Computed values

[PET-OMat-S (machine-learned potential)] Mo4InSe8 in F-43m, +1.5% uniaxial strain along [110]: strain-induced change in total energy = 1.126 meV per atom, axial stress under uniaxial loading (tensile positive) = 1.142 GPa
[EAM (force field)] Co2PtCu4 in R3m, -3.6% biaxial strain in the (0001) plane: strain-induced change in total energy = 32.34 meV per atom, mean in-plane normal stress in the tension-positive convention = -13.22 GPa